Calculated properties

| Compound | System | Theory | Remark | Result |
|---|---|---|---|---|
| a free-standing (110) film of 8 cation layers cut from tetragonal (P42/nmc) HfO2 | indexed on a 3.6 × 3.6 × 5.2 Å cell, with 2 × (O replaced by 2 F) on each face per 26 Å² cell | HSE06 on r2SCAN+rVV10 geometries | not checked against measurements; it may have no barrier to the lower form; only metastable; the k-mesh can miss a band edge | ionisation energy on the higher-vacuum-level side 8.79 eV; ionization potential (IP) at the face with the lower vacuum level 8.75 eV; χ (face with higher E_vac) 2.62 eV; lower-vacuum-level-side electron affinity 2.59 eV; calculated band gap (counting any surface states) 6.17 eV |
| a free-standing (011) film of 3 cation layers cut from monoclinic (P21/c) ZrO2 | bare | one-shot HSE06 on r2SCAN+rVV10 orbitals and geometries | this method missed its lab check; the k-mesh can miss a band edge | bulk-referenced IP of the surface with the higher vacuum energy 7.81 eV; ionisation potential from the bulk valence band maximum at the lower-vacuum-level face 7.17 eV |
| free-standing (001) slab of polar orthorhombic (Pca21) Hf₀.₅Zr₀.₅O₂ with 2 cation layers | adsorbed OH⁻/H⁺ pairs at 1 per 26 Å² (anion on the positive face, cation on the negative), alternately stacked Hf and Zr planes, polar direction parallel to c | HSE06 on r2SCAN+rVV10 geometries | this method missed its lab check; it may have no barrier to the lower form; sensitive to the arrangement of H; only metastable; the k-mesh can miss a band edge | ionization energy from the bulk VBM at the positive polar surface 7.71 eV; depth of the bulk valence band maximum below the vacuum level of the negative polar face 7.34 eV |
| free-standing slab model of the anatase (I41/amd) TiO₂ (112) surface containing 6 cation layers | relaxed in-plane lattice parameters, as-cut surface areas, clean surfaces | one-shot HSE06 on r2SCAN+rVV10 orbitals and geometries | this method missed its lab check; the k-mesh can miss a band edge | mean bulk-based ionization potential (IP) of the top and bottom surfaces 8.89 eV |
| a free-standing (0001) film of 2 cation layers cut from wurtzite (P63mc) AlN | 2×2 cell, with 3 × (F⁻ added on the positive face and H⁺ added on the negative face) per 33 Å² cell | r2SCAN+rVV10 | not checked against measurements; sensitive to the arrangement of H; the k-mesh can miss a band edge | ionization potential of the positively poled surface 8.71 eV; ionization energy (IE) at the face with negative polarization charge 4.30 eV; EA (positive polar face) 5.29 eV; electron affinity χ of the negatively poled surface 0.88 eV; calculated band gap (counting any surface states) 3.42 eV |
| free-standing wurtzite (P6_3mc) ZnO(101̄0) slab with 2 cation layers | uncovered surfaces | HSE06 on r2SCAN+rVV10 geometries | not checked against measurements; the film left that phase as it relaxed, and what it became depends on the search; the k-mesh can miss a band edge | VBM depth below the mean vacuum level of the two faces 6.71 eV; electron affinity referenced to the mean vacuum level of the two surfaces 3.76 eV; calculated band gap (counting any surface states) 2.94 eV |
| free-standing (100) slab of polar orthorhombic (Pca21) Hf₀.₅Zr₀.₅O₂ with 6 cation layers | polar axis c, Hf and Zr in alternate planes, 1×2 cell, bare, doped with 1 Ge for Hf per 51 Å² cell, dopants in the middle layers | one-shot HSE06 on r2SCAN+rVV10 orbitals and geometries | not checked against measurements; includes the doped film's leaving its phase; the k-mesh can miss a band edge | ionisation energy (face with the higher vacuum level before doping) 8.40 eV; ionisation energy (face with the lower vacuum level before doping) 8.33 eV; electron affinity (face with the higher vacuum level before doping) 3.06 eV; electron affinity (face with the lower vacuum level before doping) 2.99 eV; calculated band gap (counting any surface states) 5.34 eV |